Task: estimate the hybrid DFT (HSE06) result for the point defect Rh<sub>Al</sub> in sapphire (Al<sub>2</sub>O<sub>3</sub>) (charge -2, spin 1, about C3 symmetry, nucleus: Al with 6 O at 1.91 to 1.93 Å, 2.66 Å from the atom with the most spin) (remark: the isotropic part lacks core polarization).
Answer: smallest-magnitude principal value of the ²⁷Al hyperfine tensor -1.12 MHz, principal ²⁷Al hyperfine coupling of second-largest magnitude -3.46 MHz and largest-magnitude principal component of A(²⁷Al) -3.46 MHz